Computed values

| Compound | Space group | Case | Theory | Electron affinity [eV] | experiment |
|---|---|---|---|---|---|
| CdCl2 | R-3m | freestanding sheet, 3 monolayers | HSE06+D3(BJ) | 3.82 | - |
| HgS | - | (110) film, about 10 Å thick | PBEsol | 5.01 | - |
| zinc-blende GaSb | - | (110) slab, 6.6 Å slab | HSE06 | 4.25 | electron affinity 4.06 eV (single crystal, (110) face, photoelectric threshold minus gap) |
| ZrHfO4 | P21/m | (010) surface, 3.4 Å film | PBE | 2.79 | - |